DFT results

compound & space group & functional & result \\
\hline
monoclinic KCr2F6 & #14 & HSE & net moment 0.00 μB per atom \\
monoclinic Ti(SeO3)2 & #4 & r2SCAN+rVV10 & density 4.13 g/cm³; energy above competing phases 10 meV/atom; cohesive energy 4.71 eV/atom \\
CaCuO2Br & Cmmm & r2SCANh & calculated least direct gap 0.75 eV; density 4.04 g/cm³; energy above competing phases 56 meV/atom \\
tetragonal Sr2SbI & #141 & HSE & calculated least direct gap 1.59 eV \\